r2SCAN meta-GGA predicts that CuAgGa2S2Se2 [P1] has a mass per unit volume of 5.125 g cm⁻³, a ⟨d_NN⟩ of 2.351 Å, a unit cell dimension a of 5.643 Å, a unit cell dimension b of 5.648 Å, a c-axis lattice parameter of 6.685 Å and an average distance from the Ga site to its 4 nearest neighbors of 2.363 Å.

HSE03+SOC gives Zr4P2Se3S [Pm] (remark: doubtful: it includes the strain energy of another functional's geometry) a mixing energy relative to Zr₂PS₂ and Zr₂PSe₂ in the R3̄m structure of 0.456 meV/atom.

HSE06 hybrid DFT predicts that MgIn2 [C2/c] has a calculated energy band gap of 0.00 eV.

SevenNet-l3i5 (machine-learned potential) gives Heusler TiFe₂Sn [Fm3̄m, No. 225] a ΔE_f of -0.33 eV per atom.

DFT (PBEsol) predicts that ZrNbAl4 [F-43m] has a bulk modulus K of 133 GPa.

HSE12 predicts that NbGa [Cmcm, No. 63] has a volume of 16.3 A^3/atom.

MGGAC predicts that CsRbInGaO₄ [I4̄, No. 82] has a m_h* (harmonic average over directions) of 2.399 m_e.

DFT (PBEsol) gives Cs₂PbCl₂At₂ [I4/mmm, No. 139] (+2% uniaxial strain along [110]) an ε(0) of 12.0.